DFT results

amorphous HfO<sub>2</sub> with 6.7×10¹⁴ OH/cm², reaction [C3H3N2]H* + Hf(NMe2)4 → [C3H3N2]Hf(NMe2)3* + HNMe2 (Hf(NMe2)4 = tetrakis(dimethylamido)hafnium) at a full inhibitor layer of imidazole (bound by imidazole + OH* → C3H3N2* + H2O; 3.3 per nm²), less one molecule per cell,, 1.19 nm² supercell
functional: HSE06-D3(BJ)//r²SCAN+rVV10
remark: not checked against measurements; an unconfirmed saddle; one patch of a glass that a learned potential made; other bonds change too
transition-state energy (relative to the separated reactants): -1.19 eV
activation barrier (from the adsorbed state): 0.29 eV

pristine W(110), reaction [C4H9S]* + AlEt3 → Et* + [C4H9S]AlEt2 (AlEt3 = triethylaluminium) at a full inhibitor layer of butanethiol (bound by BuSH → C4H9S* + ½ H2; 6.1 per nm²), less one molecule per cell,, 1.48 nm² supercell
functional: rev-vdW-DF2//r²SCAN+rVV10
remark: not checked against measurements; from a constrained structure, not a true saddle; the reference layer relaxed to a lower form
transition-state energy (relative to the separated reactants): 0.84 eV

clean TiN (100) facet, reaction [C4H9S]* + LaCp3 → C5H5* + [C4H9S]La(C5H5)2 (LaCp3 = tris(cyclopentadienyl)lanthanum) at a full inhibitor layer of butanethiol (bound by BuSH → C4H9S* + ½ H2; 5.6 per nm²), less one molecule per cell,, 1.78 nm² supercell
functional: r²SCAN+rVV10
remark: not checked against measurements; from a constrained structure, not a true saddle; the reference layer relaxed to a lower form; the top may be a constrained point on the way into the layer
transition-state energy (relative to the separated reactants): 0.96 eV

pristine Ru(0001), reaction HfCl4 → HfCl3* + Cl* at a full inhibitor layer of p-toluidine (bound by toluidine → C7H8N* + ½ H2; 1.9 per nm²), less one molecule per cell,, 1.57 nm² supercell
functional: optB88-vdW//r²SCAN+rVV10
remark: not checked against measurements
transition-state energy (relative to the separated reactants): -2.61 eV
activation barrier (from the adsorbed state): 0.04 eV
shift of the transition-state energy by the inhibitor (inhibited less uninhibited surface, each at its best site): -0.36 eV
reaction energy (from the separated reactants to the adsorbed products): -2.98 eV